With HSE06 hybrid DFT, we obtain for the (111) face of L12 Pu₃Ga (thickness t = 5.1 Å) (remark: not the ground state) a WF of 2.97 eV. With HSE06 hybrid DFT, we obtain for the (110) face of CoPt₃Cu₂ [#25] (thickness t = 8.7 Å) (remark: doubtful: it includes the strain energy of another functional's geometry) a surface energy σ of 1.44 J m-2. Calculations on Pt_Rh (next to 6 Rh and 6 Ru) in Ru₇Rh₂Ni [#156] (16.7% Pt-doped) with TM yield a N(E) within ~0.4 eV of EF of 1.032 states/eV per atom. Calculations on Ca_La in La₄Sn₃ [#220] (6.25% Ca-doped) with r2SCAN+rVV10+SOC (remark: doubtful) yield a N(E) within ~0.4 eV of EF of 0.527 states/eV per atom. With MS-B86bl, we obtain for the (0001) face of TaAlSi [#153] (thickness t = 13.5 Å) a surface energy σ of 2.08 J m-2. Calculations on neutral V_La in SrLaTi₂O₆ [#121] (periodic cell with 40 atoms) with r2SCAN meta-GGA yield an average outward displacement of the defect's nearest neighbors of 0.122 Å and a maximum host-atom displacement Δr_max of 0.237 Å. Calculations on ZrPd₂O₆ [#162] with r2SCAN-L yield a directionally averaged hole effective mass (harmonic mean) of 1.471 m₀. With PET-OMat-S (machine-learned potential), we obtain for Ta4C5 [I4/m] an atomic volume of 12.1 Å³/atom.